DFT results

alpha-Al2O3 (R-3c, no. 167), complex of Hf incorporated on the Al sublattice and C incorporated on the O sublattice, 0 charge state, S = 1/2, symmetry close to C1 by r²SCAN on HSE06 geometries → spin population summed over all Al atoms 0.02 electrons, spin population summed over all C atoms 0.74 electrons, spin population summed over all Hf atoms 0.07 electrons, spin population summed over all O atoms 0.17 electrons
wurtzite AlN (P63mc), O on N's site next to Ti on Al's site, charge +1, spin 1/2, about Cs symmetry by r²SCAN on HSE06 geometries → spin population summed over all Al atoms 0.05 electrons, spin population summed over all N atoms 0.04 electrons, spin population summed over all O atoms 0.04 electrons, spin population summed over all Ti atoms 0.87 electrons